Calculated properties

## Sn2HfGeAs4 [Cm]
HSE06 hybrid DFT results
mass per unit volume: 5.603 g/cc
average nearest-neighbor distance: 2.506 Å
unit-cell parameter a: 11.42 Å
b lattice parameter: 7.314 Å
lattice parameter c: 6.630 Å
angle β between the conventional lattice vectors a and c: 122.5 deg

## ordered Mg₀.₂₅Zn₀.₇₅Se₀.₇₅Te₀.₂₅ [No. 156]
r2SCAN meta-GGA results
unit-cell parameter a: 4.134 Å
lattice parameter c: 13.56 Å
mass per unit volume: 4.841 g/cc
average nearest-neighbor distance: 2.497 Å

## IrPd₃ [No. 139]
WC results
D(E) averaged from about 0.2 eV below to about 0.2 eV above EF: 1.672 states/eV per atom
Fermi velocity averaged over the Fermi surface: 2.648 10⁵ m/s

## BaTa2O6 [C2/m]
r2SCAN meta-GGA results
remark: doubtful
harmonic average of the effective mass of holes over crystal directions: 1.321 mₑ

## ZrVW [No. 74]
PET-OMat-S (machine-learned potential) results
E_f: -0.08 eV/atom

## chalcopyrite CuAlTe₂
HSE06 hybrid DFT results
theoretical smallest direct gap: 2.185 eV
experiment: band gap 2.06 eV (approximate)

## Sr₂PtP [No. 38]
PET-OMat-S (machine-learned potential) results
isotropic shear modulus μ (Hill approximation): 21.56 GPa
Hill-averaged Young's modulus: 56.39 GPa
VRH Poisson's ratio: 0.308
vL (polycrystal): 3.533 km s⁻¹
isotropic aggregate VS: 1.862 km s⁻¹
Debye characteristic temperature from elastic data: 207.2 K

## In₂PdNi [No. 123], strained +4.5% in shear between [001] and [100]
HSEsol results
remark: without LO-TO splitting
highest phonon wavenumber at q = 0 (without LO–TO splitting): 208 1/cm

## RaMg₂TeS₂ [No. 71], in the RaMg₂SeS₂ lattice
HISS results
theoretical smallest direct gap: 2.402 eV

## MoIrCuAl3 [P2/m]
SevenNet-0 (machine-learned potential) results
bulk modulus B0: 128 GPa

## Cd₄BeSeTe₄ [No. 160]
GGA-PBEsol results
electron band mass: 0.08 mₑ

## Hf2CB [I41/amd]
GGA-PBEsol results
remark: without LO-TO splitting
highest phonon wavenumber at q = 0 (without LO–TO splitting): 603 1/cm